DFT results

- CuNa5O2Te in #123, neutral Cu_i defect, 36-atom supercell, elemental reference states: GGA-PBEsol defect formation energy 2.41 eV
- Pd2Ta3 in #139, neutral V_Ta defect (next to 5 Pd and 9 Ta), Pd-rich environment, 25 atoms per supercell: r²SCAN-L (remark: doubtful: it includes the strain energy of another functional's geometry) defect formation energy 2.24 eV
- Ag2ScZn in #99, neutral V_Sc defect, 32-atom supercell, elemental reference states: HSE (remark: doubtful: it includes the strain energy of another functional's geometry) defect formation energy 1.75 eV
- Nb3Ni in Pm-3n, neutral Nb vacancy, 32-atom cell, Ni-rich: r²SCAN defect formation energy 2.34 eV